First-principles data

Task: estimate the HSE06 result for CmI₂Cl (space group C2/m, #12).
Answer: calculated minimum direct band gap 4.03 eV and calculated band gap including spin-orbit coupling 3.53 eV

Task: estimate the r2SCAN result for MnIr₂Te₆ (space group C2/m, #12).
Answer: ΔEf -0.32 eV/atom

Task: estimate the r2SCAN result for SrRhPtGa2 (space group P4/nmm).
Answer: electron occupation of the 4p subshell per gallium atom 2.2 and barycentre of the filled part of the Ga 4p band referenced to the Fermi energy -3.09 eV

Task: estimate the r2SCAN result for MgTiAu₆ (space group C2/m, #12).
Answer: electron occupation of the 3d subshell per titanium atom 2.9, barycentre of the filled part of the Ti 3d band referenced to the Fermi energy -2.13 eV, electron occupation of the 5d subshell per gold atom 9.7 and barycentre of the filled part of the Au 5d band referenced to the Fermi energy -4.86 eV

Task: estimate the r2SCAN result for Sc4ZrCo5 (space group P4/mmm).
Answer: CIELAB lightness L* 74, colour parameter a* -2, yellowness (b*) -4 and metric chroma C*ab 5

Q: What does r2SCAN give for K3Ca(CO3)(PO4) (space group P21/m)?
A: The shortest C–O bond length is 1.28 Å, the shortest P–O bond length is 1.54 Å, the shortest Ca–O bond length is 2.26 Å and the shortest K–O bond length is 2.68 Å.

Q: What does r2SCAN give for Mg₂CdPuO₆ (space group R3, #146)?
A: The valence-band hole effective mass within the ab plane is 3.8 m_e and the c-axis hole mass mh,c is 12 m_e.

Task: estimate the r2SCAN result for Cu₄Au₄Zn₃ (space group Immm, #71).
Answer: interband part of Im ε(ω) at a photon energy of 0.5 eV 81, interband part of Im ε(ω) at a photon energy of 0.75 eV 37, interband part of Im ε(ω) at a photon energy of 1 eV 16, interband part of Im ε(ω) at a photon energy of 1.25 eV 14, interband part of Im ε(ω) at a photon energy of 1.5 eV 6.7 and interband part of Im ε(ω) at a photon energy of 2 eV 4.7

Q: What does r2SCAN give for BaSrGe4 (space group Immm)?
A: The mean Ba Bader volume is 28.1 Å3, the mean Sr Bader volume is 20.7 Å3 and the mean Ge Bader volume is 28.5 Å3.

Q: What does r2SCAN give for CuMg2Se3 (space group P63/mcm)?
A: The reflectivity (450 nm) is 13 %, the reflectivity (550 nm) is 10 %, the reflectivity (633 nm) is 12 % and the reflectivity (650 nm) is 13 %.

Q: What does HSE06 give for Cs₂FeCuH₆ (space group P3̄m1, #164)?
A: The calculated energy gap is 2.57 eV.

Q: What does r2SCAN give for Li₂LaAlO₄ (space group I4̄2m, #121)?
A: The conduction-band effective mass is 1.30 m_e.

Task: estimate the r2SCAN+SOC result for Ba₂SnTe₃ (space group C2/c, #15).
Answer: spin splitting ΔEVB 0.00 meV, spin-splitting parameter α of the valence band 0.00 eV Å, spin-orbit-induced spin splitting in the conduction band 0.00 meV and SOC-induced spin-splitting parameter α (conduction band) 0.00 eV Å

Q: What does r2SCAN+rVV10 give for CsLa₃CCl₆ (space group C2/m, #12)?
A: The cell volume per atom is 29.5 Å³/atom.

Q: What does r2SCAN+rVV10 give for C₇H₁₃NO₈ (space group P2₁, #4)?
A: The average C Bader charge is 0.93 e, the average H Bader charge is 0.35 e, the average O Bader charge is -1.24 e and the average N Bader charge is -1.17 e.

Q: What does r2SCAN+rVV10 give for NbSeS (space group P3̄m1, #164)?
A: The unscreened Drude plasma energy is 1.63 eV, the smallest principal Drude plasma energy ħω_p is 1.18 eV, the lowest volume plasmon energy Ep is 0.51 eV, the width of the transparent region above the plasmon frequency is 0.54 eV, the total solar absorptance of an opaque surface is 67 % and the daylight transmittance of a 10 nm film is 49 %.